DFT results

r2SCAN meta-GGA gives Mn5Ba5O13 (space group P4/m) a V/N of 13.7 Å³/atom.
r2SCAN meta-GGA gives In3CuP2Te2 (space group P-4m2) a lowest Γ-point phonon frequency excluding acoustic modes (imaginary reported as negative) of 50.00 cm⁻¹.